{"compound": "monoclinic (P21/c) Hf₀.₅Zr₀.₅O₂ with Se on 1.56% of the anion sites", "system": "cell and ions relaxed to zero stress, single Hf₁₆Zr₁₆O₆₃Se SQS cell", "method": "HSE06 on r2SCAN+rVV10 geometries", "remark": "not checked against measurements", "calculated band gap (counting any defect levels) [eV]": 4.08}
{"compound": "amorphous In-Ga oxide (In:Ga = 2:1)", "system": "O atom (bonded to 1 In and 2 Ga; 3.83 Å from the defect) at an O vacancy (charge +2; the missing O was bonded to 3 In; nearest metals In at 1.8 Å, In at 2.1 Å, In at 2.5 Å, In at 3.3 Å and Ga at 3.3 Å)", "method": "LAK on r2SCAN geometries", "remark": "such values missed their lab check; a learned potential made the glass; includes a lasting rearrangement of the glass", "nuclear quadrupole coupling constant C_Q of ¹⁷O [MHz]": 2.84}
{"compound": "gas-phase oxygen transfer TaHCp2 + N2O → TaH(O)Cp2 + N2", "method": "r2SCAN-D4//ωB97X-D3(BJ)", "remark": "the same calculation in ωB97M-V missed its lab check on transition metals' reaction enthalpies; strong spin-orbit coupling is left out", "ΔHr(T = 298 K) [kJ/mol]": -433.6}
{"compound": "amorphous In-Ga-O with In:Ga = 1:5", "system": "Ga atom (bonded to 4 O; 2.88 Å from the defect) at an O vacancy (charge +2; the missing O was bonded to 2 Ga; nearest metals Ga at 2.7 Å, Ga at 2.7 Å, Ga at 2.9 Å, Ga at 2.9 Å and Ga at 3.4 Å)", "method": "r2SCAN meta-GGA", "remark": "not checked against measurements; a learned potential made the glass; includes a lasting rearrangement of the glass; without the cell's charged background, about 0.2 eV higher per unit of positive charge; with the core hole its sign may differ", "Ga 1s BE shift (initial state only) vs. mean Ga BE of the defect-free film [eV]": -0.21, "initial-state Ga 1s core-level binding energy shift relative to the same atom in the defect-free structure [eV]": -0.30}
{"compound": "hydroxylated bixbyite In₂O₃(111) with 3.4 bridging OH/nm²", "system": "reaction O-H* + Ta(NMe2)5 → O-Ta(NMe2)4* + HNMe2 (first ligand exchange), periodic surface cell, 1.78 nm²", "method": "transition-state theory on r2SCAN+rVV10", "remark": "this method missed its lab check on barriers; a barrierless path may exist", "log10 k_ads→TS (k in s⁻¹) at 100 °C": 11.0, "log10 k_ads→TS (k in s⁻¹) at 200 °C": 11.3, "log10 k_ads→TS (k in s⁻¹) at 300 °C": 11.4, "log10 k_ads→TS (k in s⁻¹) at 400 °C": 11.6}
{"compound": "NiCp2 adsorbed on Ru(0001), with a quarter layer of O in hcp hollows (2×2)", "system": "molecular adsorption, coverage 0.99 nm⁻²", "method": "rev-vdW-DF2", "remark": "partly dissociated, with a bond stretched by over 18%", "closest bonding distance of adsorbate Ni to surface Ru [Å]": 2.46}
{"compound": "Ta", "space_group": "Im-3m", "system": "interstitial Rh", "method": "optB86b-vdW on r2SCAN geometries", "remark": "not checked against measurements", "dissolution energy of Rh, referenced to bulk Rh [eV]": 2.96}
{"compound": "Si2N2O", "space_group": "Cmc21", "system": "N on O's site next to interstitial H, in its lowest form at each charge", "method": "HSE06 hybrid DFT", "remark": "the supercell may bias an open shell's anisotropy; not checked against measurements", "linear strain dependence of the formation energy under in-plane biaxial tension on (001), defect charge +1, Fermi level pinned at the valence band edge [meV/%]": 14, "strain derivative of the defect formation energy under uniaxial tension along [100], charge state +1, Fermi level at the VBM [meV/%]": 13}
{"compound": "hexagonal AlCTa₂", "space_group": "P6₃/mmc", "system": "rhenium interstitial migration", "method": "r2SCAN meta-GGA", "Re magnetic moment at the saddle point [μ_B]": 0, "V_rel (saddle point) [Å³]": 16.2, "nearest rhenium-aluminum distance at the transition state [Å]": 2.27, "nearest rhenium-tantalum distance at the transition state [Å]": 2.75}
{"compound": "pre-reactive complex for gas-phase ligand exchange between MoI₄ and SiCl₄ to form MoClI₃ and SiCl₃I", "system": "multiplicity = 3", "method": "PBE0-D3(BJ)//ωB97X-D3(BJ)", "remark": "not checked against measurements", "enthalpy change from the free reactants at 298 K [kJ/mol]": -14.5}
{"compound": "baddeleyite-type HfO₂", "system": "palladium incorporated on the hafnium sublattice, charge +2, spin 1, about C1 symmetry, nucleus: O with 1 Pd at 2.00 Å and 2 Hf at 2.29 to 2.39 Å, with the most spin", "method": "r2SCAN on HSE06 geometries", "remark": "in a test radical the isotropic part was over 25% off the all-electron value", "¹⁷O isotropic hyperfine coupling constant [MHz]": -47.9, "A_dip(¹⁷O) (A∥ = A_iso + 2A_dip) [MHz]": -51.3}
{"compound": "monoclinic O₂Zr", "system": "nitrogen incorporated on the oxygen sublattice adjacent to titanium incorporated on the zirconium sublattice, O site (3 × Zr, 2.05–2.16 Å), q = +3", "method": "r2SCAN meta-GGA", "Bader partial charge q on one oxygen atom lying 4.2 Å from the defect center [e]": -1.35}
{"compound": "4H-SiC", "space_group": "P63mc", "system": "Ti on C's site, 4H polytype, hexagonal (h) C site, charge +1, 1 unpaired electron, Ti relaxed off the site, like an interstitial beside a vacancy, no free-carrier scattering, averaged over directions", "method": "HSE06 (partly with r2SCAN force constants) + T-matrix and Boltzmann transport", "remark": "the same calculation in r2SCAN missed its lab check on dopants that give free carriers; the defect's scattering is probably a little low; leaves out scattering by the defect's spin or reorientation; from a small supercell, whose images affect the defect strongly", "critical defect concentration for a 10% drop in κL at 300 K [per cm³]": 2.4e+18, "critical defect concentration for a 50% drop in κL at 300 K [per cm³]": 3.9e+19}
{"compound": "orthorhombic NiSi", "space_group": "Pnma", "system": "S randomly substituted for Si, 12.0 defects per 100 lattice sites, i.e. 24% of the Si sublattice", "method": "LDA on PBEsol geometries", "density of states at the Fermi level [states/(eV atom)]": 0.41}
{"compound": "InN", "system": "zirconium incorporated on the indium sublattice, charge state +1", "method": "DFT (PBEsol)", "remark": "the host's gap nearly or wholly closes in this functional", "on-site IFC of Zr (softest axis) [eV/Å²]": 21.1, "Zr self-force constant in the principal direction of intermediate stiffness [eV/Å²]": 23.1, "on-site IFC of Zr (stiffest axis) [eV/Å²]": 23.1}
{"compound": "Al(CH₃)₃ adsorbed on Al-terminated Al₃Ta(110) precovered with 7.2 Br per nm²", "system": "cell cross-section 1.4 nm^2", "method": "RPBE//rev-vdW-DF2", "remark": "the same calculation in rev-vdW-DF2 missed its lab check on clean surfaces; the surface itself rearranges; the layer rearranges into a lower form than its reference; an adsorbed state may be short-lived; the layer has a lower arrangement that the search missed; may include a further rebuilding of the surface; it binds differently on the clean surface", "adsorption energy difference from the bare surface (positive if weaker) [eV]": 0.62}